Computed values

formula & space group & system & functional & remark & result \\
\hline
wurtzite CdS & - & C$_{\mathrm{S}}$, μ$_{i}$ = μ$_{i}$(pure element) for every species & rev-vdW-DF2 with HSE06 band edges & not checked against measurements & formation energy with Fermi level in mid gap 6.22 eV; most stable charge with Fermi level in mid gap -1 e \\
B-Nb$_{2}$O$_{5}$ & - & P$_{\mathrm{Nb}}$, μ$_{i}$ = μ$_{i}$(pure element) for every species & r2SCAN with HSE06 band edges & not checked against measurements & formation energy with Fermi level in mid gap 4.10 eV; most stable charge with Fermi level in mid gap 0.00 e \\
h-BN & P6$_{3}$/mmc, hexagonal & Ge$_{\mathrm{B}}$, μ$_{i}$ = μ$_{i}$(pure element) for every species & rev-vdW-DF2 with HSE06 band edges & not converged with the cell's size; not checked against measurements & formation energy with Fermi level in mid gap 5.76 eV; most stable charge with Fermi level in mid gap 0.00 e \\
B$_{4}$C & Cm, monoclinic & Cl$_{\mathrm{i}}$, μ$_{i}$ = μ$_{i}$(pure element) for every species & DFT-HSE06 & a lower state may be missing; not checked against measurements & formation energy with Fermi level in mid gap 7.20 eV; most stable charge with Fermi level in mid gap 1 e; formation energy with Fermi level at valence band top (charge +1) 5.30 eV \\